According to r2SCAN+SOC, Pd-site Au (next to 8 Pd and 4 Sc) in LaScPd6 intermetallic [P4/mmm, tetragonal] (1 of 24 replaced) has an average DOS within approximately ±0.4 eV of the Fermi level of 0.332 states/eV per atom.